With r2SCAN, we obtain for Cu$_{2}$MgO$_{4}$ (Pca2$_{1}$) a theoretical least direct gap of 0.81 eV. With PBEsol, we obtain for the (001) surface of Ca2Ir2In (Immm) a surface energy of 0.9 J/m². Calculations on VFe9Co2Si4 (R-3m) with r2SCAN yield a formation energy of -0.3 eV per atom. With Boltzmann equation in r²SCAN, we obtain for Zn3WN4 (Pmn21) a share of the lattice thermal conductivity that is tunnelling between modes at 300 K by the Boltzmann equation in r2SCAN of 0.48 %, a ratio of the best direction's lattice thermal conductivity to the worst's at 300 K by the Boltzmann equation in r2SCAN of 1.25, a lattice thermal conductivity in its worst direction at 300 K by the Boltzmann equation in r2SCAN of 33.15 W/(m K), a mean width of the phonons, as a share of their frequency, at 300 K by the Boltzmann equation in r2SCAN of 0.57 % and a mean lattice thermal conductivity in r2SCAN at 300 K of 37.1 W/(m K).